{"compound": "α-cristobalite SiO2(101) surface with 4.9 single silanol groups/nm²", "system": "reaction La-O-H* + ZnEt2 → La-O-ZnEt* + C2H6 (next cycle's ligand exchange; following O-H* + LaCp3 → O-La(C5H5)2* + CpH and then O-La(C5H5)2* + H2O → O-La(C5H5)(OH)* + CpH and then O-La(C5H5)(OH)* + H2O → O-La(OH)2* + CpH; the grafted La is bonded to two O and two OH of the surface), 1.63 nm² cell", "method": "RPBE//r2SCAN+rVV10", "remark": "not checked against measurements; includes a rearrangement of the surface; other bonds change too; the starting surface has a lower form", "E_ads before reaction (negative = bound) [eV]": -0.04}